Ga₃AlSb₄ [Amm2, no. 38]
functional: DFT (LDA)
remark: doubtful: the gap is so narrow that the bands may be inverted
reciprocal of the direction-averaged inverse hole effective mass: 0.047 m_e

TiO2 [P3221]
functional: DFT-r2SCAN
remark: doubtful
reciprocal of the direction-averaged inverse hole effective mass: 1.691 m_e
observed: TiO2 (anatase, I41/amd): hole mass = 0.8 m_e (298 K)

Sn₃SiO₈ [R3̄, no. 148], +0.5% biaxial strain in the (0001) plane
functional: optB88-vdW
reciprocal of the direction-averaged inverse hole effective mass: 2.531 m_e
strain energy per atom: 0.804 meV per atom
average of the two in-plane principal stresses (tension taken as positive): 2.343 GPa

Mo₄SeTe₇ [Pm, no. 6]
functional: optB88-vdW
reciprocal of the direction-averaged inverse hole effective mass: 1.366 m_e

MgVAsO₆ [Cm, no. 8]
functional: DFT (LDA)
remark: doubtful
reciprocal of the direction-averaged inverse hole effective mass: 4.333 m_e

ScAlO₃ [R32, no. 155], +2.4% uniaxial strain along [0001], other dimensions held
functional: DFT-PBE
remark: doubtful
reciprocal of the direction-averaged inverse hole effective mass: 1.368 m_e

CePbIn₂O₆ [R32, no. 155]
functional: DFT-PBE
reciprocal of the direction-averaged inverse hole effective mass: 2.224 m_e

cubic PbHfO3 [Pm-3m], at 2 GPa
functional: DFT-PBE
remark: doubtful
reciprocal of the direction-averaged inverse hole effective mass: 1.614 m_e

Cu₂Ga₂S₃Se [C2, no. 5]
functional: DFT-PBEsol
reciprocal of the direction-averaged inverse hole effective mass: 0.261 m_e

chalcopyrite CdSiAs₂ [I4̄2d, no. 122]
functional: PBEsol+D3(BJ)
reciprocal of the direction-averaged inverse hole effective mass: 0.103 m_e

K₃TeF [Pm3̄m, no. 221], -2.4% biaxial strain in the (001) plane
functional: PBE+D3(BJ)
reciprocal of the direction-averaged inverse hole effective mass: 0.640 m_e
strain energy per atom: 6.058 meV per atom
average of the two in-plane principal stresses (tension taken as positive): -1.492 GPa

PbZnSe₂ [R3m, no. 160], on the lattice of PbCdSe2
functional: rev-vdW-DF2
reciprocal of the direction-averaged inverse hole effective mass: 0.872 m_e

BaSnZr₂O₆ [I4̄2m, no. 121]
functional: SCAN
remark: doubtful
reciprocal of the direction-averaged inverse hole effective mass: 1.254 m_e

BaSrHfZrO₆ [P2/m, no. 10], at 8 GPa
functional: RPBE
reciprocal of the direction-averaged inverse hole effective mass: 1.509 m_e

CdHgZn2S4 [Cm], -3% biaxial strain in the (100) plane, other dimensions held
functional: AM05
reciprocal of the direction-averaged inverse hole effective mass: 0.327 m_e
strain energy per atom: 18.78 meV per atom
average of the two in-plane principal stresses (tension taken as positive): -4.734 GPa

CsRbAgBiCl₆ [F4̄3m, no. 216]
functional: DFT-PBEsol
reciprocal of the direction-averaged inverse hole effective mass: 0.387 m_e

Sr₂BiTaO₆ [Pmm2, no. 25]
functional: DFT-r2SCAN
reciprocal of the direction-averaged inverse hole effective mass: 1.158 m_e

MgCdTe₂ [P3m1, no. 156]
functional: PBE+SOC
reciprocal of the direction-averaged inverse hole effective mass: 0.257 m_e

Y₂InGaO₆ [P3̄m1, no. 164]
functional: vdW-DF-C09
remark: doubtful
reciprocal of the direction-averaged inverse hole effective mass: 3.457 m_e

CsLuS₂O₈ [C2/m, no. 12], +1% biaxial strain in the (100) plane
functional: DFT-PBE
remark: doubtful
reciprocal of the direction-averaged inverse hole effective mass: 3.572 m_e

anatase-type SnO₂
functional: DFT-PBEsol
reciprocal of the direction-averaged inverse hole effective mass: 3.327 m_e

WTe₂, nanosheet
functional: DFT-PBE
reciprocal of the direction-averaged inverse hole effective mass: 0.409 m_e

AlBN₂ [R3m, no. 160], -1% biaxial strain in the (0001) plane
functional: DFT-r2SCAN
remark: doubtful
reciprocal of the direction-averaged inverse hole effective mass: 0.698 m_e

LaLuAl₂O₆ [R32, no. 155]
functional: WC
remark: doubtful
reciprocal of the direction-averaged inverse hole effective mass: 0.934 m_e

ScBi₂AlO₆ [R3, no. 146]
functional: AM05
remark: doubtful
reciprocal of the direction-averaged inverse hole effective mass: 1.880 m_e

Zr₃TiO₈ [I4̄2m, no. 121], +2% biaxial strain in the (110) plane
functional: DFT-PBEsol
reciprocal of the direction-averaged inverse hole effective mass: 1.764 m_e
strain energy per atom: 3.184 meV per atom
average of the two in-plane principal stresses (tension taken as positive): 2.800 GPa

Ge₄N₄SO [Cm, no. 8]
functional: DFT-PBE
reciprocal of the direction-averaged inverse hole effective mass: 2.124 m_e

HfZrS4, sheet, +3% uniaxial strain in its plane, at right angles to a shortest lattice vector
functional: GLLB-SC
reciprocal of the direction-averaged inverse hole effective mass: 0.317 m_e

SiGe [C2/m, no. 12]
functional: DFT-PBEsol
reciprocal of the direction-averaged inverse hole effective mass: 0.136 m_e

Li₂HfWO₆ [R3, no. 146], -3% uniaxial strain along [0001]
functional: PW91
remark: doubtful
reciprocal of the direction-averaged inverse hole effective mass: 2.829 m_e

B₅P₃As₂ [R3m, no. 160], +2% biaxial strain in the (0001) plane
functional: DFT (LDA)
reciprocal of the direction-averaged inverse hole effective mass: 0.270 m_e
strain energy per atom: 12.43 meV per atom
average of the two in-plane principal stresses (tension taken as positive): 7.928 GPa

InAlN₂ [Pmn2₁, no. 31], +3% biaxial strain in the (001) plane, other dimensions held
functional: PBE+D3(BJ)
reciprocal of the direction-averaged inverse hole effective mass: 0.375 m_e